{"compound": "atomic O adsorbed on bare diamond(100), with symmetric dimers (2×1)", "system": "coverage 0.99 per nm²", "method": "r²SCAN+rVV10", "min. d(O–C), adsorbate O to surface C [angstrom]": 1.43}